Relaxed structures from a DFT study of atomic N adsorbed on Rh(111) precovered with 3.0 PF3 per nm²

They can include metastable forms and reference structures, such as a clean host or a free molecule. Learned potentials proposed many of the starting structures, and made any amorphous part.

A slab (F9NP3Rh64), relaxed in rev-vdW-DF2 with the first 32 atoms held:
77
Lattice="10.7803 0 0 -5.3901 9.336 0 0 0 22.5" pbc="T T F"
Rh 0 1.556 6
Rh 2.695 1.556 6
Rh 5.39 1.556 6
Rh 8.085 1.556 6
Rh -1.347 3.89 6
Rh 1.347 3.89 6
Rh 4.043 3.89 6
Rh 6.738 3.89 6
Rh -2.695 6.224 6
Rh 0 6.224 6
Rh 2.695 6.224 6
Rh 5.39 6.224 6
Rh -4.043 8.558 6
Rh -1.348 8.558 6
Rh 1.348 8.558 6
Rh 4.043 8.558 6
Rh 1.347 0.778 8.2
Rh 4.043 0.778 8.2
Rh 6.738 0.778 8.2
Rh 9.433 0.778 8.2
Rh 0 3.112 8.2
Rh 2.695 3.112 8.2
Rh 5.39 3.112 8.2
Rh 8.085 3.112 8.2
Rh -1.347 5.446 8.2
Rh 1.347 5.446 8.2
Rh 4.043 5.446 8.2
Rh 6.738 5.446 8.2
Rh -2.695 7.78 8.2
Rh 0 7.78 8.2
Rh 2.695 7.78 8.2
Rh 5.39 7.78 8.2
Rh 2.69 4.672 10.35
Rh 2.689 9.332 10.338
Rh 2.692 0.003 10.383
Rh 5.394 0.002 10.367
Rh 10.77 0 10.368
Rh -1.342 2.329 10.372
Rh 1.35 2.336 10.369
Rh 4.032 2.332 10.369
Rh 6.726 2.333 10.371
Rh -2.699 4.674 10.358
Rh -0.004 4.678 10.374
Rh 5.382 4.679 10.377
Rh -1.35 7.007 10.382
Rh 1.352 7 10.393
Rh 4.031 7.005 10.387
Rh 6.732 7.003 10.378
Rh 0.017 1.589 12.52
Rh 5.348 1.593 12.521
Rh -1.367 3.89 12.529
Rh 1.337 3.892 12.52
Rh 4.036 3.895 12.52
Rh 6.74 3.887 12.531
Rh -2.705 6.224 12.528
Rh 2.687 6.165 12.525
Rh -4.048 8.565 12.529
Rh -1.355 8.563 12.536
Rh 8.077 1.625 12.604
Rh 4.083 8.544 12.611
Rh 1.296 8.551 12.604
Rh 2.687 1.56 12.708
Rh -0.01 6.223 12.713
Rh 5.39 6.221 12.713
N 8.082 0.017 13.603
P 2.669 1.573 14.845
P -0.065 6.158 14.852
P 5.377 6.215 14.854
F 3.365 0.396 15.631
F 1.294 1.56 15.614
F 3.338 2.772 15.621
F 0.401 4.85 15.602
F 6.055 5.023 15.631
F 4 6.216 15.621
F -1.438 6.357 15.604
F 6.063 7.4 15.635
F 0.785 7.192 15.68

A slab (F9NP3Rh64), relaxed in rev-vdW-DF2 with the first 32 atoms held:
77
Lattice="10.7803 0 0 -5.3901 9.336 0 0 0 22.5" pbc="T T F"
Rh 0 1.556 6
Rh 2.695 1.556 6
Rh 5.39 1.556 6
Rh 8.085 1.556 6
Rh -1.347 3.89 6
Rh 1.347 3.89 6
Rh 4.043 3.89 6
Rh 6.738 3.89 6
Rh -2.695 6.224 6
Rh 0 6.224 6
Rh 2.695 6.224 6
Rh 5.39 6.224 6
Rh -4.043 8.558 6
Rh -1.348 8.558 6
Rh 1.348 8.558 6
Rh 4.043 8.558 6
Rh 1.347 0.778 8.2
Rh 4.043 0.778 8.2
Rh 6.738 0.778 8.2
Rh 9.433 0.778 8.2
Rh 0 3.112 8.2
Rh 2.695 3.112 8.2
Rh 5.39 3.112 8.2
Rh 8.085 3.112 8.2
Rh -1.347 5.446 8.2
Rh 1.347 5.446 8.2
Rh 4.043 5.446 8.2
Rh 6.738 5.446 8.2
Rh -2.695 7.78 8.2
Rh 0 7.78 8.2
Rh 2.695 7.78 8.2
Rh 5.39 7.78 8.2
Rh 8.086 0.007 10.338
Rh 1.342 2.337 10.349
Rh 2.683 0.001 10.377
Rh 5.386 0.011 10.371
Rh 10.774 0.008 10.389
Rh -1.345 2.328 10.391
Rh 4.037 2.345 10.369
Rh 6.738 2.33 10.367
Rh -0.012 4.665 10.375
Rh 2.694 4.667 10.37
Rh 5.386 4.668 10.383
Rh 8.08 4.669 10.381
Rh -1.355 7.002 10.358
Rh 1.353 7 10.372
Rh 4.037 7.011 10.368
Rh 6.732 7.007 10.379
Rh 0.049 1.589 12.526
Rh 2.689 1.563 12.519
Rh 5.337 1.573 12.518
Rh 1.336 3.9 12.52
Rh 6.725 3.896 12.535
Rh -2.699 6.23 12.528
Rh -0.009 6.241 12.527
Rh 2.676 6.192 12.523
Rh 5.381 6.23 12.53
Rh -1.345 8.557 12.533
Rh 8.067 1.607 12.607
Rh 1.283 8.531 12.604
Rh 4.071 8.53 12.605
Rh -1.354 3.898 12.709
Rh 4.034 3.897 12.709
Rh -4.038 8.561 12.719
N 2.677 9.334 13.602
P -1.35 3.911 14.849
P 4.017 3.899 14.846
P -3.97 8.57 14.86
F 2.194 0.388 15.607
F -0.691 2.706 15.623
F 4.704 2.715 15.627
F 2.641 3.894 15.616
F 8.062 3.949 15.63
F -0.63 5.082 15.621
F 4.694 5.092 15.625
F -3.321 7.349 15.619
F 5.47 8.645 15.68

A slab (F9NP3Rh64), relaxed in rev-vdW-DF2 with the first 32 atoms held:
77
Lattice="10.7803 0 0 -5.3901 9.336 0 0 0 22.5" pbc="T T F"
Rh 0 1.556 6
Rh 2.695 1.556 6
Rh 5.39 1.556 6
Rh 8.085 1.556 6
Rh -1.347 3.89 6
Rh 1.347 3.89 6
Rh 4.043 3.89 6
Rh 6.738 3.89 6
Rh -2.695 6.224 6
Rh 0 6.224 6
Rh 2.695 6.224 6
Rh 5.39 6.224 6
Rh -4.043 8.558 6
Rh -1.348 8.558 6
Rh 1.348 8.558 6
Rh 4.043 8.558 6
Rh 1.347 0.778 8.2
Rh 4.043 0.778 8.2
Rh 6.738 0.778 8.2
Rh 9.433 0.778 8.2
Rh 0 3.112 8.2
Rh 2.695 3.112 8.2
Rh 5.39 3.112 8.2
Rh 8.085 3.112 8.2
Rh -1.347 5.446 8.2
Rh 1.347 5.446 8.2
Rh 4.043 5.446 8.2
Rh 6.738 5.446 8.2
Rh -2.695 7.78 8.2
Rh 0 7.78 8.2
Rh 2.695 7.78 8.2
Rh 5.39 7.78 8.2
Rh -2.696 4.674 10.339
Rh 0.001 0.007 10.378
Rh 8.078 0.002 10.351
Rh -1.35 2.338 10.384
Rh 1.337 2.331 10.38
Rh 4.029 2.338 10.365
Rh 6.747 2.337 10.372
Rh -0.014 4.675 10.37
Rh 2.685 4.676 10.379
Rh 5.393 4.675 10.366
Rh -1.342 7.001 10.388
Rh 1.347 6.998 10.368
Rh 4.032 7.002 10.366
Rh 6.731 7.003 10.372
Rh -2.694 9.334 10.377
Rh -0.012 9.33 10.372
Rh 8.058 1.504 12.523
Rh 2.696 1.575 12.532
Rh 5.384 1.573 12.522
Rh 1.342 3.892 12.528
Rh 4.04 3.88 12.535
Rh 0.033 6.24 12.522
Rh 5.347 6.256 12.517
Rh -4.06 8.555 12.533
Rh 1.34 8.573 12.519
Rh 4.029 8.562 12.515
Rh -1.311 3.877 12.607
Rh 6.674 3.865 12.609
Rh -2.713 6.277 12.601
Rh -0.01 1.552 12.716
Rh 2.691 6.226 12.714
Rh -1.356 8.569 12.711
N 8.069 4.67 13.602
P -1.318 8.552 14.85
P -0.067 1.506 14.857
P 2.728 6.254 14.851
F 10.573 0.122 15.601
F 4.908 0.303 15.627
F -1.208 2.272 15.625
F 4.082 5.976 15.607
F -0.765 7.279 15.601
F 2.322 7.57 15.621
F 1.159 2.071 15.669
F 1.821 5.245 15.653
F -2.665 8.701 15.657

A slab (F9NP3Rh64), relaxed in rev-vdW-DF2 with the first 32 atoms held:
77
Lattice="10.7803 0 0 -5.3901 9.336 0 0 0 22.5" pbc="T T F"
Rh 0 1.556 6
Rh 2.695 1.556 6
Rh 5.39 1.556 6
Rh 8.085 1.556 6
Rh -1.347 3.89 6
Rh 1.347 3.89 6
Rh 4.043 3.89 6
Rh 6.738 3.89 6
Rh -2.695 6.224 6
Rh 0 6.224 6
Rh 2.695 6.224 6
Rh 5.39 6.224 6
Rh -4.043 8.558 6
Rh -1.348 8.558 6
Rh 1.348 8.558 6
Rh 4.043 8.558 6
Rh 1.347 0.778 8.2
Rh 4.043 0.778 8.2
Rh 6.738 0.778 8.2
Rh 9.433 0.778 8.2
Rh 0 3.112 8.2
Rh 2.695 3.112 8.2
Rh 5.39 3.112 8.2
Rh 8.085 3.112 8.2
Rh -1.347 5.446 8.2
Rh 1.347 5.446 8.2
Rh 4.043 5.446 8.2
Rh 6.738 5.446 8.2
Rh -2.695 7.78 8.2
Rh 0 7.78 8.2
Rh 2.695 7.78 8.2
Rh 5.39 7.78 8.2
Rh 8.079 4.666 10.339
Rh 2.685 0.008 10.364
Rh 5.389 0.013 10.37
Rh 8.088 0.003 10.368
Rh 10.768 0.006 10.378
Rh 1.345 2.344 10.378
Rh 4.045 2.335 10.376
Rh 6.74 2.328 10.392
Rh 9.419 2.344 10.369
Rh -0.006 4.668 10.383
Rh 2.689 4.663 10.379
Rh 5.386 4.673 10.372
Rh -1.345 6.993 10.372
Rh 1.344 7.008 10.351
Rh 4.038 7.012 10.368
Rh 6.733 6.995 10.366
Rh 2.677 1.547 12.528
Rh 8.083 1.522 12.523
Rh -0.007 1.558 12.528
Rh 4.04 3.906 12.536
Rh 2.686 6.23 12.515
Rh 5.34 6.247 12.52
Rh 0.032 6.273 12.521
Rh -4.034 8.565 12.532
Rh -1.363 8.556 12.522
Rh 1.334 8.555 12.518
Rh -1.316 3.865 12.61
Rh 6.686 3.882 12.599
Rh -2.703 6.294 12.608
Rh 5.375 1.556 12.717
Rh 1.346 3.898 12.712
Rh 4.038 8.562 12.713
N -2.702 4.684 13.603
P 5.315 1.447 14.853
P 1.334 3.963 14.852
P 4.05 8.573 14.85
F 5.924 0.189 15.586
F 8.999 0.541 15.622
F 3.925 1.467 15.602
F 2.679 4.239 15.628
F 0.441 5.028 15.595
F 3.154 7.542 15.638
F 5.4 8.318 15.621
F 6.033 2.559 15.705
F 0.873 2.691 15.66

A slab (F9NP3Rh64), relaxed in rev-vdW-DF2 with the first 32 atoms held:
77
Lattice="10.7803 0 0 -5.3901 9.336 0 0 0 22.5" pbc="T T F"
Rh 0 1.556 6
Rh 2.695 1.556 6
Rh 5.39 1.556 6
Rh 8.085 1.556 6
Rh -1.347 3.89 6
Rh 1.347 3.89 6
Rh 4.043 3.89 6
Rh 6.738 3.89 6
Rh -2.695 6.224 6
Rh 0 6.224 6
Rh 2.695 6.224 6
Rh 5.39 6.224 6
Rh -4.043 8.558 6
Rh -1.348 8.558 6
Rh 1.348 8.558 6
Rh 4.043 8.558 6
Rh 1.347 0.778 8.2
Rh 4.043 0.778 8.2
Rh 6.738 0.778 8.2
Rh 9.433 0.778 8.2
Rh 0 3.112 8.2
Rh 2.695 3.112 8.2
Rh 5.39 3.112 8.2
Rh 8.085 3.112 8.2
Rh -1.347 5.446 8.2
Rh 1.347 5.446 8.2
Rh 4.043 5.446 8.2
Rh 6.738 5.446 8.2
Rh -2.695 7.78 8.2
Rh 0 7.78 8.2
Rh 2.695 7.78 8.2
Rh 5.39 7.78 8.2
Rh 9.43 2.335 10.349
Rh -1.359 7.008 10.339
Rh 2.686 0.002 10.385
Rh 8.086 0.002 10.366
Rh 1.347 2.327 10.375
Rh 4.033 2.33 10.378
Rh 6.727 2.342 10.376
Rh -2.697 4.67 10.389
Rh -0.011 4.673 10.369
Rh 2.701 4.672 10.362
Rh 5.392 4.667 10.383
Rh -4.037 7.011 10.368
Rh 1.337 7.007 10.366
Rh 4.044 7.01 10.38
Rh 0.001 9.334 10.373
Rh 5.381 9.329 10.367
Rh -0.017 1.569 12.52
Rh 5.39 1.553 12.527
Rh 8.08 1.56 12.516
Rh -1.333 3.838 12.523
Rh 1.338 3.906 12.53
Rh 4.022 3.907 12.529
Rh 2.686 6.219 12.531
Rh 5.38 6.227 12.535
Rh -4.096 8.582 12.516
Rh 1.369 8.585 12.52
Rh -2.744 6.213 12.603
Rh 0.054 6.194 12.606
Rh -1.345 8.613 12.605
Rh 2.686 1.569 12.711
Rh 6.736 3.891 12.71
Rh 4.03 8.561 12.711
N -1.339 7.002 13.598
P 3.978 8.595 14.848
P 2.634 1.543 14.85
P 6.762 3.834 14.85
F 2.054 0.278 15.594
F 9.766 0.579 15.615
F 6.919 2.45 15.591
F 1.814 2.642 15.628
F 7.88 4.618 15.633
F 2.622 8.313 15.601
F 3.979 1.665 15.663
F 5.517 4.372 15.654
F 4.886 7.593 15.658
